Calculations on Ni₄Pt₂Si₃ (Amm2) (-0.5% uniaxial strain along [010]) with PBE yield a lattice parameter along the a axis of 3.334 angstrom, a lattice parameter b of 11.01 angstrom, a unit-cell parameter c of 6.259 angstrom, a density of 10.25 g/cm3, a mean nearest-neighbour distance of 2.338 angstrom and a shortest center-to-vertex distance in the Pt coordination polyhedron of 2.353 angstrom.
With PBEsol, we obtain for GeSi₂ (P3m1) a lattice parameter along the a axis of 3.892 angstrom, a unit-cell parameter c of 9.531 angstrom, a density of 3.421 g/cm3 and a mean nearest-neighbour distance of 2.373 angstrom.